DFT results

BaSr3Pd (Cmc2_1)
functional: r2SCAN+rVV10
magnetic moment: 0.06 μB/atom

NbCoRuPt (Pmmm)
functional: r2SCAN
magnetic moment: 0.00 μB/atom

manganese silicon nitride (Pna2_1)
functional: r2SCAN
magnetic moment: 0.00 μB/atom

Mn23C6 (Fm-3m)
functional: r2SCAN
magnetic moment: 0.29 μB/atom

CuMoTeO6 (P2_12_12)
functional: r2SCAN+rVV10
magnetic moment: 0.11 μB/atom

CaMn8S16 (P-3m1)
functional: r2SCAN+rVV10
magnetic moment: 1.04 μB/atom

CaVCl4 (C2/m)
functional: r2SCAN+U+rVV10
magnetic moment: 0.50 μB/atom

AlTi2O5 (Cmcm)
functional: r2SCAN
magnetic moment: 0.12 μB/atom

MnNbSe4 (P2/m)
functional: r2SCAN+rVV10
magnetic moment: 0.65 μB/atom

CrGeSe3 (P21/m)
functional: r2SCAN+rVV10
magnetic moment: 0.00 μB/atom

titanium(III) sulfide (C2/m)
functional: r2SCAN
magnetic moment: 0.00 μB/atom

La2MgRhO6 (P2_1/c)
functional: r2SCAN
magnetic moment: 0.10 μB/atom